Computed values

[LAK on r2SCAN geometries] amorphous InGaZnO4, Ga atom (bonded to 4 O; 2.84 Å from the defect) at an O vacancy (charge 0; the missing O was bonded to 2 Ga and 1 Zn; nearest metals Ga at 1.1 Å, Zn at 2.1 Å, Ga at 2.8 Å, Ga at 3.0 Å and Ga at 3.2 Å) (remark: such values missed their lab check; a learned potential made the glass): quadrupole coupling C_Q of ⁷¹Ga = 29.7 MHz